Computed values

Formula  Theory  Mixing enthalpy ΔH_mix relative to the binaries [meV atom⁻¹]
cubic (3C) C drift region of thickness 10 µm and dopant density 2 × 10^15 cm^-3  PBEsol  0.0
9 µm, 2×10¹⁵ cm⁻³ doped 2H-BP drift layer  PBEsol  7.2
3C-SiC (8 µm thick, doping 2e15 cm⁻³)  PBEsol  0.0
10 µm, 2 × 10¹⁵ cm⁻³ doped 4H-AlGaN2 epilayer  PBEsol  14.6
16 µm, 2×10¹⁵ cm⁻³ doped 2H-Al2GaInN4 drift layer  PBEsol  67.5
+1.7%-strained Ga3InAs3Sb  PBEsol  53.1
In2AsP at +1% strain  PBEsol  5.9
1 µm, 1×10¹⁵ cm⁻³ doped Al4As3Sb layer  PBEsol  27.3
−0.4%-strained InSb  PBEsol  0.0
+0.3%-strained GaSb  PBEsol  0.0
0.65 µm, 1×10¹⁵ cm⁻³ doped Al3GaSb4 layer  PBEsol  3.1
GaInSb2 at +0.9% strain  PBEsol  15.6
GaIn3Sb4 at −1.4% strain  PBEsol  10.3
0.5 µm, 1×10¹⁵ cm⁻³ doped AlGaIn2As3P layer  PBEsol  41.3
1.4 µm thick Al4AsSb3 layer with a doping concentration of 3 × 10¹⁶ cm⁻³  PBEsol  23.0
0.5 µm thick AlInAs2 layer with a doping concentration of 5 × 10¹⁶ cm⁻³  PBEsol  10.8
3C-BN (30 µm thick, doping 2e15 cm⁻³)  PBEsol  0.0
0.92 µm, 1×10¹⁵ cm⁻³ doped Ga2AsP layer  PBEsol  8.4